DFT results

## reaction dmpd* → CH3C(CH2)CC(CH2)CH3* + H* on Ru(10-11), dmpd: 2,4-dimethylpentadienyl
RPBE//rev-vdW-DF2 results
forward barrier E$_{a}$,fwd, referenced to the adsorbed reactant: 0.33 eV

## glassy InGaZnO$_{4}$, In atom (bonded to 5 O; 3.40 Å from the defect) at interstitial H (charge -1; as H on metal; nearest metals Zn at 1.8 Å, In at 2.0 Å, Ga at 2.8 Å, Ga at 3.1 Å and In at 3.2 Å)
r²SCAN results
remark: not checked against measurements; a learned potential made the glass; usually not the lowest form at this charge; without the cell's charged background, about 0.2 eV higher per unit of positive charge; with the core hole its sign may differ
In 1s BE shift (initial state only) vs. mean In BE of the defect-free film: -0.28 eV
initial-state indium 1s core-electron binding energy minus that of the same atom without the defect: 0.13 eV

## amorphous HfO$_{2}$ with 6.7 OH per 100 Å² of surface, reaction [C2H3O2]* + HfCp2Me2 → Me* + [C2H3O2]Hf(C5H5)2Me* (HfCp2Me2 = bis(cyclopentadienyl)dimethylhafnium) at a full inhibitor layer of acetic acid (bound by AcOH + OH* → C2H3O2* + H2O; 6.7 per nm²), less one molecule per cell,, 1.19 nm² cell, gas at 10 Pa
transition-state theory on optB88-vdW//r2SCAN+rVV10 results
remark: not checked against measurements; an unconfirmed saddle; one patch of a glass that a learned potential made; with estimated vibrations
log10[k(250 °C)/s⁻¹] for the adsorbed precursor state reacting: -3.1

## gaseous Al(nPr)Cl2, name: dichloro(propyl)aluminium
binary-encounter-Bethe (BEB) theory on Hartree-Fock orbitals with an ωB97M-V threshold results
remark: not checked against measurements
total ionisation cross section σ$_{ion}$ for 100 eV electrons: 15.9 Å²
total ionisation cross section σ$_{ion}$ for 200 eV electrons: 12.4 Å²
total ionisation cross section σ$_{ion}$ for 500 eV electrons: 7.12 Å²
total ionisation cross section σ$_{ion}$ for 1000 eV electrons: 4.28 Å²

## free-standing (110) film of 10 cation layers cut from zinc blende (F-43m) AlN, indexed on a 4.4 × 4.4 × 4.4 Å cell, bare
r2SCAN+rVV10 results
remark: not checked against measurements
average bond length in cation layer 1 from the surface (averaged over both surfaces): 1.801 Å
average bond length in cation layer 2 from the surface (averaged over both surfaces): 1.885 Å
average bond length in cation layer 3 from the surface (averaged over both surfaces): 1.894 Å
average bond length in cation layer 4 from the surface (averaged over both surfaces): 1.889 Å
average bond length in cation layer 5 from the surface (averaged over both surfaces): 1.889 Å

## Si$_{2}$N$_{2}$O with an amorphous structure, reaction Si-N + HF → Si-F + H-N of one molecule with one Si-N bond, at one 1.75 Å bond picked as typical, with the attacked Si bonded to 4 N, and the leaving N to 3 Si at angles of 109° and 121° to the bond
PBE0-D3(BJ) on r2SCAN+rVV10 geometries results
remark: a learned potential made the glass
theoretical HOMO–LUMO gap at Γ of the initial molecule-free cell: 5.91 eV
theoretical Γ–Γ gap of the periodic cell at the reactant-complex geometry: 5.89 eV

## Si-substituted Hf site in an a-HfO$_{2}$ layer stack contacted by Ti$_{3}$AlC(001) electrodes, 3.2 Å from the electrode's outer plane at interface 1, in the amorphous HfO2, at a site bonded to 1 Al + 5 O, 7.2×10¹³ per cm²
LAK results
remark: one site in one model; another form of the defect shifts it differently; only its sign was checked against measurements
electron Schottky barrier shift (positive if the effective work function rises): -0.25 eV

## dissociative attachment (e + Ge(CF$_{3}$) → CF$_{3}$⁻ + Ge, gas phase)
ωB97M-V//ωB97X-D3(BJ) results
remark: not checked against measurements; an atom's spin-orbit lowering may be too small
reaction threshold energy from thermochemistry at 0 K: 0.79 eV

## indium and niobium co-doped HfO$_{2}$, monoclinic P21/c polymorph, 3.12% and 3.12% of cation sites respectively, stress-free, one quasi-random Hf30InNbO64 cell
PBEsol results
remark: not checked against measurements
one third of the trace of the optical dielectric tensor: 5.02

## bare W(110), SiH2I2 adsorbed on a full inhibitor layer of butanethiol (bound by BuSH → C4H9* + S* + ½ H2; 2.7 per nm²), 1.48 nm² cell
r2SCAN+rVV10 results
remark: not checked against measurements
adsorption energy of the intact molecule, negative when bound: -0.59 eV

## gas-phase dissociative ionization e⁻ + AlMe3(OH2) → AlMe2(OH2) + CH3⁺ + 2 e⁻
CCSD(T)//ωB97X-D3(BJ) results
remark: not checked against measurements
reaction threshold energy from thermochemistry at 0 K: 13.48 eV

## fluorinated rutile SnO$_{2}$(110) slab (initially 4.7 terminal F nm⁻² and 4.7 μ-F nm⁻²) with 2.3 O nm⁻² exchanged for 2 F each, reaction O(surface) + 2 HF(g) → 2 F(surface) + H2O(g), 1.29 nm² cell
RPBE//r2SCAN+rVV10 results
remark: not checked against measurements; a rebuilt layer, which a real surface needn't reach; sensitive to the slab's thickness
average reaction energy from zero to this coverage: -0.25 eV
ΔE$_{r}$ averaged over the coverage interval starting at 1.6 nm⁻² and ending at this coverage: -0.96 eV

## α-cristobalite SiO$_{2}$(101) with a single-silanol density of 4.9 nm⁻², band of the umbrella of CH3 bonded to O (mixed with the antisymmetric deformation of CH3 bonded to O; 3 modes per cell) at the reacting site after the step O-H* + Si(nPr)(OMe)3 → O-Si(nPr)(OMe)2* + MeOH, 1.6 nm² cell
PBEsol results
remark: such values missed their lab check in r2SCAN+rVV10; the product may have lower forms
intensity-weighted mean harmonic frequency: 1412 cm-1

## wurtzite GaN with 8.33% Be and 8.33% Zr on the cation sublattice, stress-free, one quasi-random Ga40Be4Zr4N48 cell
HSE06 results
remark: not checked against measurements
static k value perpendicular to the c-axis at fixed strain: 10.19
static dielectric constant along c at fixed strain: 12.30

## single gas-phase pair of neutral Tc and In atoms, lowest electronic state found, classical scattering by the repulsive part of the potential, by centre-of-mass energy
scalar-relativistic r2SCAN results
remark: not checked against measurements
momentum-transfer cross section at 100 eV: 5.23 Å²
momentum-transfer cross section at 300 eV: 3.29 Å²
momentum-transfer cross section at 1000 eV: 1.86 Å²
momentum-transfer cross section at 3000 eV: 1.02 Å²

## organosilicate glass (SiCOH) with one methyl group to each Si (modelled as Si22C22O33H66), one He atom, at one cell's lowest site, centred 2.73 Å from the nearest atom of the undisturbed glass, closest contact He to H 2.74 Å, at rest
r2SCAN+rVV10 results
remark: the glass is a bond-switching model
QTAIM charge of He: -0.01 e
Δr$_{max}$ of the host atoms: 0.03 Å
strain energy E$_{strain}$ of the host glass: 0.00 eV